DFT results

- KAuBr3, (100)-cut slab, slab thickness of about 11 Å, surface indexed in the ordered cell: MS0 EA 4.79 eV
- Cu2BiInSe4 (I-42m), point defect Cd_Bi, 1/4 substitution: HSE06+SOC (remark: doubtful: the cells may be in different spin or electronic states, so their differences needn't come from the stated change) calculated widest DOS gap near the Fermi level EF 0.777 eV
- WPt4Cu3 (I4/mmm), (100) surface, 7.8 Å film: HSE06 density of states within about 0.2 eV of the Fermi energy 0.394 states/eV per atom
- Au3Ag (P6_3/mmc): PBEsol heat of formation -0.04 eV atom⁻¹